DFT results

formula & system & method & remark & log10 of the reaction probability per collision (250 °C) \\
\hline
amorphous Al$_{2}$O$_{3}$ with 7.2 OH/nm² & reaction [C6H6N]* + Mo(NtBu)2(NMe2)2 → NMe2* + [C6H6N]Mo(NtBu)2(NMe2) (Mo(NtBu)2(NMe2)2 = bis(tert-butylimido)bis(dimethylamido)molybdenum) at a full inhibitor layer of aniline (bound by aniline + OH* → C6H6N* + H2O; 4.5 per nm²), 10 Pa gas pressure, 1.11 nm² cell & transition-state theory on ωB97M-V//r²SCAN+rVV10 & not checked against measurements; a higher saddle may lie on the way; a surface atom is drawn up, over an unknown barrier; an inhibitor lifts off the surface, over an unknown barrier; from a constrained structure, not a true saddle; includes a rearrangement of the surface; one patch of a glass that a learned potential made; the slab has a lower form; the top may be a constrained point on the way into the layer; with estimated vibrations & -37.3 \\